C9H5N (space group P-1) by r²SCAN+D3(BJ) => d_max from H to its first coordination shell 1.085 Å
Co3RuAl4 (space group No. 229) by RPA@PBEsol (remark: doubtful: it includes the strain energy of another functional's geometry) => formation energy per atom -0.5 eV per atom